Calculated properties

We ran DFT (r2SCAN) on Re at the Si position (ReSi) in beta-Si3N4 (net magnetization 1 μB (q = -2), 0 μB (q = -3)) (remark: one charge is never the lowest (negative U)) and found that its mass-weighted displacement ΔQ between the charge states (-2/-3) is 2.17 amu^½ Å and its largest displacement of an atom between the charge states (-2/-3) is 0.14 Å. We ran DFT (r2SCAN) on the perfect screw dislocation in AlAs (F-43m) (Burgers vector 1/2⟨110⟩, line along ⟨110⟩, core structure: glide set, reconstructed with a double period, dipole array with cores 20 Å apart) (remark: not checked against measurements) and found that its shortest Al-As bond (at the core) is 2.40 Å, its longest Al-As bond (at the core) is 2.60 Å, its As-As bond length (at the core) is 2.60 Å and its Al-Al bond length (at the core) is 2.74 Å. We ran ωB97M(2)//PBE0-D3(BJ) on the gas-phase reaction CH3CH(OH)CH2NCH2 → CH3CH(CH2)OH + CH2N (remark: not checked against measurements) and found that its reaction enthalpy at 298 K is 323.7 kJ/mol. When gaseous TiCl2(OH)⁺ (singlet, cation of: dichloro(hydroxo)titanium) is calculated with ωB97X-D3(BJ), the Hirshfeld charge on the Ti atom is 0.91 e, the Hirshfeld charge on each Cl atom is 0.03 e and the Hirshfeld charge on the hydroxo ligand is 0.03 e. When S_1 on Cu(111) is calculated with RPBE (remark: the same calculation in r2SCAN+rVV10 missed its lab check on barriers), the hopping diffusion barrier in the easiest direction is 0.172 eV. We ran ωB97M-V//ωB97X-D3(BJ) on the product complex of the gas-phase ligand exchange SiH3N(CH3)2 + Al(CH3)3 → SiH2(CH3)(N(CH3)2) + AlH(CH3)2 (singlet state) (remark: not checked against measurements) and found that its enthalpy at 298 K relative to the separated reactants is -110.6 kJ/mol. We ran r2SCAN+rVV10 on Te on S's site in free-standing monolayer 1T-HfS2 (remark: depends on the cell's size; one charge is never the lowest in HSE06 (negative U); such values missed their lab check) and found that its transition level above valence band (+1/0) is -0.04 eV, its transition level below conduction band (+1/0) is 1.66 eV and its transition level relative to the vacuum level (+1/0) is -6.74 eV. We ran binary-encounter-Bethe (BEB) theory on Hartree-Fock orbitals with an ωB97M-V threshold on gaseous SiF2I (name: difluoroiodosilyl radical) (remark: not checked against measurements) and found that its total electron-impact ionization cross section at 70 eV is 8.94 Å², its total electron-impact ionization cross section at 100 eV is 8.68 Å², its total electron-impact ionization cross section at 200 eV is 6.95 Å², its total electron-impact ionization cross section at 500 eV is 4.16 Å² and its total electron-impact ionization cross section at 1000 eV is 2.55 Å². We ran DD-PBE0 on HSE06 geometries on C at the O position (CO) in m-HfO2 (charge +1, spin 1/2, on the O site with 3 Hf at a mean 2.08 Å, about C1 symmetry, nucleus: Hf with 6 O at 2.07 to 2.25 Å and 1 C at 2.20 Å, 2.2 Å from the atom with the most spin) (remark: the isotropic part lacks core polarization) and found that its isotropic ¹⁷⁷Hf hyperfine coupling a is -16.1 MHz and its axial ¹⁷⁷Hf hyperfine coupling b (A∥ = a + 2b) is 1.67 MHz. When an O atom (bonded to 2 In and 2 Ga; 2.92 Å from the defect) at an O vacancy holding one H (charge -1; as H on metal; the missing O was bonded to 3 Ga; nearest metals Ga at 1.4 Å, Zn at 2.0 Å, Ga at 2.3 Å, Zn at 3.0 Å and Ga at 3.2 Å) in amorphous In-Ga-Zn-O (In:Ga:Zn = 1:2:1) is calculated with LAK on r2SCAN geometries (remark: such values missed their lab check; a learned potential made the glass; metals trap two of the electrons, and in HSE06 such forms are almost never as stable as charge +1), the quadrupole coupling C_Q of ¹⁷O is 2.17 MHz. We ran hybrid DFT (HSE06) on O on N's site next to interstitial H in wurtzite GaN (P63mc) (in its lowest form at each charge) (remark: the pair may not be bound; not checked against measurements) and found that its transition level above valence band (+2/0) is 2.10 eV, its pressure coefficient of the transition level's height above the valence band (+2/0) is -5 meV/GPa and its pressure coefficient of the transition level's depth below the conduction band (+2/0) is 43 meV/GPa. When Rh (Fm-3m) (in tension along [111], other stresses relaxed) is calculated with DFT (r2SCAN) (remark: run without spin, though a magnetic state lies lower at the highest stress; past the first instability in r2SCAN), the transverse strain (along [1-10], at 25% tensile strain) is -3.2 %. We ran RPBE//rev-vdW-DF2 on O-precovered Mo(110) (10.7 O per nm²) with adsorbed BH2 (1.12 nm² surface supercell) (remark: the same calculation in rev-vdW-DF2 missed its lab check on clean surfaces; the layer rearranges into a higher form than its reference, and a lower one may exist; the layer has a lower arrangement that the search missed) and found that its formation energy (against BH3(g) and H2(g)) is -1.43 eV and its change in adsorption energy from the clean surface (positive if weaker) is 0.62 eV. We ran hybrid DFT (HSE06) on a substitutional Cd dopant (CdSi) in c-Si (lowest-energy configuration for each charge state) and found that its transition level above valence band (-1/-2) is 0.82 eV, its pressure coefficient of the transition level's height above the valence band (-1/-2) is -2 meV/GPa and its pressure coefficient of the transition level's depth below the conduction band (-1/-2) is -16 meV/GPa. Measurements on Si (Fd-3m) find a defect level above the valence band of 0.55 eV (for Cd, double acceptor, singly charged level). When single In atom on free-standing graphene with a six-atom vacancy (one ring removed) whose 6 edge atoms are each terminated by one F is calculated with r2SCAN+rVV10 (remark: this method missed its lab check; a lower state that displaces an atom of the sheet isn't counted), the binding energy (at its deepest site, against the free atom, positive if bound) is 1.03 eV, the energy relative to bulk In (at its deepest site) is 1.62 eV and the energy relative to an adatom on the pristine sheet (at its deepest site) is -0.09 eV. We ran LC-ωPBE-D3(BJ)/SMD//B3LYP-D4 on the silicon nitride wet-etch step in which H2O cleaves the Si-N bond of the model cluster Si(NH2)2F-NHSiH3 in aqueous solution (1 further explicit water, in pure water, associative path) (remark: this method missed its lab check) and found that its Gibbs energy of the product complex relative to the separated reactants (25 °C) is -52.8 kJ/mol. When gaseous TaF5(NMe3)⁻ (doublet, anion of: pentafluoro(trimethylamine)tantalum) is calculated with ωB97X-D3(BJ), the Hirshfeld charge on the Ta atom is 0.55 e, the least positive Hirshfeld charge on one F atom is -0.36 e, the most positive Hirshfeld charge on one F atom is -0.28 e, the Hirshfeld charge on the trimethylamine ligand is 0.07 e, the Hirshfeld spin population on the Ta atom is 0.79 and the lowest Hirshfeld spin population on one F atom is 0.00. When Ru on V's site in V2AlC (P63/mmc) is calculated with PBEsol on r2SCAN geometries (remark: not checked against measurements), the solution energy (against bulk Ru and bulk V) is 1.16 eV. When the reaction Mg* + Cl* + H2(g) → MgH* + HCl(g) at a top Mg atom (originally bonded to 5 Cl) on MgCl2(10-14) (surface unit cell of 1.56 nm²) is calculated with ωB97M-V//r2SCAN+rVV10 (remark: not checked against measurements), the reaction energy of the ligand's uptake is 2.21 eV. We ran r2SCAN ΔSCF on r2SCAN+rVV10 geometries on a C atom (in C7H9; bonded to H and 2 C, and to Ru of the surface; C-C 1.46 Å, C-surface Ru 2.15 Å) of the adsorbed product of the step Ru(EtCp)2 → Ru(EtCp)* + EtCp* on (2×2)-O/Ru(0001) (0.25 ML, hcp hollow) (surface coverage 0.99 nm⁻²) (remark: not checked against measurements; the product may have lower forms) and found that its core-level C 1s binding-energy shift (relative to C bonded to H, 2 C and Ru in gaseous Ru(EtCp)2, 1.43, 1.43 and 2.18 Å from its heavy neighbours, after adding the adsorbate-free surface's work function) is -0.90 eV, its initial-state part of the C 1s shift (relative to C bonded to H, 2 C and Ru in gaseous Ru(EtCp)2, 1.43, 1.43 and 2.18 Å from its heavy neighbours, after adding the adsorbate-free surface's work function) is 1.45 eV and its final-state (screening) part of the C 1s shift (relative to C bonded to H, 2 C and Ru in gaseous Ru(EtCp)2, 1.43, 1.43 and 2.18 Å from its heavy neighbours, after adding the adsorbate-free surface's work function) is -2.35 eV. We ran hybrid DFT (HSE06) on interstitial H in α-AlF3 (R-3c) (with the pure elements as reservoirs) (remark: not checked against measurements) and found that its formation energy with Fermi level in mid gap is 1.28 eV, its most stable charge with Fermi level in mid gap is 1 e, its formation energy with Fermi level at valence band top (charge +1) is -3.99 eV, its formation energy with Fermi level at valence band top (charge 0) is 2.88 eV and its formation energy with Fermi level at valence band top (charge -1) is 10.74 eV. We ran hybrid DFT (HSE06) on N_O in amorphous In-Ga-Zn-O (In:Ga:Zn = 1:1:4) (on a host O site, original nearest neighbours Ga (1.85 Å), Ga (1.85 Å) and Zn (1.92 Å)) (remark: a learned potential made the glass; not checked against measurements, and a related check on crystals missed; one site in one model) and found that its transition level above valence band (+1/-1) is 1.45 eV. When the polar orthorhombic Pca2_1 phase of HfO2 with 12.5% of its cations replaced by Y clustered on neighbouring sites and 3.12% of its O sites vacant for charge compensation (no applied stress or strain, modeled with a Hf28Y4O62 cell) is calculated with r2SCAN+rVV10, the effective coordination number of Y is 6.5, the mean bond length of Y is 2.262 Å, the effective coordination number of Hf is 6.6, the mean bond length of Hf is 2.128 Å, the effective coordination number of O is 3.4 and the mean bond length of O is 2.139 Å. When the cleavage by aqueous HF2⁻ of the Si–O bond in the PSG cluster model SiF3-OPO(OH)2 (associative pathway, 3 additional explicit waters, etchant concentration 1 mol/L) is calculated with PBE0-D3(BJ)/SMD//B3LYP-D4 (remark: this method missed its lab check), the Gibbs energy of the reactant complex relative to the separated reactants (25 °C) is -23.4 kJ/mol, the Gibbs energy of the first transition state relative to the separated reactants (Si-O forms and H transfer, 25 °C) is -14.9 kJ/mol, the Gibbs energy of the first intermediate relative to the separated reactants (adduct, 25 °C) is -45.6 kJ/mol, the Gibbs energy of the second transition state relative to the separated reactants (2 H transfers, 25 °C) is -38.9 kJ/mol, the Gibbs energy of the second intermediate relative to the separated reactants (adduct, 25 °C) is -47.8 kJ/mol and the Gibbs energy of the third transition state relative to the separated reactants (Si-F forms and 3 H transfers, 25 °C) is -31.8 kJ/mol.